[hybrid DFT (HSE06)] IrGe4 [P3121], iron at the iridium position (FeIr), 1 out of 6: energy of substitution = 2.66 eV
[mBEEF] 4H-Ag, substitutional antimony dopant (SbAg) (site 1 of 2), 1 out of 36 (remark: doubtful: it includes the strain energy of another functional's geometry): energy of substitution = -0.20 eV
[BEEF-vdW] CdSn3Te4 [P4/mmm], antimony at the tin position (SbSn) (site 1 of 2), 1 out of 12 (remark: doubtful: it includes the strain energy of another functional's geometry): energy of substitution = 0.68 eV
[DFT-PBEsol] α-V2O5 [Pmmn], P substituting for O (1-fold site), 1 in 20: energy of substitution = 2.44 eV
[SevenNet-l3i5 (machine-learned potential)] moissanite-6H (SiC), tin at the carbon position (SnC) (site 3 of 3), 1 out of 24 (remark: doubtful: the cell, or its vacuum, may be too small for this result): energy of substitution = 6.00 eV
[DFT (r2SCAN)] Fe3Al2Si3 [P-1], zinc at the aluminum position (ZnAl) (15-fold site), 1 out of 8: energy of substitution = 0.94 eV
[SevenNet-0 (machine-learned potential)] PrZn3P3 [P63/mmc], gold at the zinc position (AuZn) (3-fold site), 1 out of 18: energy of substitution = 0.56 eV
[MACE-MPA-0 (machine-learned potential)] Cu3Au-type MnNi3, ruthenium at the nickel position (RuNi), 1 out of 24: energy of substitution = 0.58 eV
[vdW-DF-cx] Ba2Au4Ga3Sb [C222], potassium at the barium position (KBa), 1 out of 6 (remark: doubtful: it includes the strain energy of another functional's geometry): energy of substitution = 1.63 eV
[rev-vdW-DF2] SnGe [P-1], indium at the tin position (InSn) (site 2 of 3), 1 out of 12 (remark: doubtful: it includes the strain energy of another functional's geometry): energy of substitution = 0.30 eV
[r2SCAN+rVV10] In4NP2As [Pm], silicon at the arsenic position (SiAs), 1 out of 4: energy of substitution = 1.75 eV
[DFT-PBEsol] Rh3CuAl4 [Pmmm], Ni substituting for Cu, 1 in 4: energy of substitution = -0.72 eV
[DFT (LDA)] ScGe2BiSe5 [P3m1], lithium at the germanium position (LiGe) (site 2 of 2), 1 out of 8 (remark: doubtful: it includes the strain energy of another functional's geometry): energy of substitution = -1.57 eV
[DFT (r2SCAN)] Au4Zn3In [Pmma], lead at the indium position (PbIn), 1 out of 4 (remark: doubtful: it includes the strain energy of another functional's geometry): energy of substitution = 0.89 eV
[DFT-PBEsol] Y4Rh [I-42d], Co substituting for Rh, 1 in 6: energy of substitution = 1.22 eV
[DFT (r2SCAN)] D03 Fe3Ge, gold at the iron position (AuFe) (next to 8 Fe), 1 out of 24 (remark: doubtful: it includes the strain energy of another functional's geometry): energy of substitution = 1.58 eV
[rVV10] RhAs3 [Im-3], cobalt at the rhodium position (CoRh), 1 out of 8: energy of substitution = 0.63 eV
[DFT (r2SCAN)] Cs2InBiI6 [R-3], tin at the bismuth position (SnBi), 1 out of 4 (remark: doubtful): energy of substitution = -0.19 eV
[hybrid DFT (HSE06)] VW2CN2 [P-6m2], Zr substituting for W, 1 in 8: energy of substitution = -1.77 eV
[hybrid DFT (HSE06)] RbCuC2 [P42/mmc], K substituting for Rb, 1 in 8 (remark: doubtful: it includes the strain energy of another functional's geometry): energy of substitution = 0.03 eV
[hybrid DFT (HSE06)] Ti3TaGa2C2 [P3m1], silicon at the carbon position (SiC) (next to 6 Ti), 1 out of 8: energy of substitution = 3.88 eV
[hybrid DFT (HSE06)] LaNiGa3 [I4mm], yttrium at the lanthanum position (YLa), 1 out of 5: energy of substitution = 0.23 eV
[PET-OMAD-S (machine-learned potential)] TiAl3-type Pd3In [I4/mmm], rhodium at the palladium position (RhPd) (site 2 of 2), 1 out of 24: energy of substitution = 0.72 eV
[r2SCAN+D3(BJ)+SOC] Ti5Se4 [I4/m], zirconium at the titanium position (ZrTi) (7-fold site), 1 out of 15 (remark: doubtful: it includes the strain energy of another functional's geometry): energy of substitution = 0.01 eV